Calculated properties

With HSE06 hybrid DFT, we obtain for a nanosheet of ordered SnS1.5Se0.5 (remark: doubtful) a VBM depth below vacuum of 7.04 eV.
With DFT (PBEsol), we obtain for ZnCdS2O8 (Amm2) (remark: doubtful) a directionally averaged hole effective mass (harmonic mean) of 3.402 mₑ.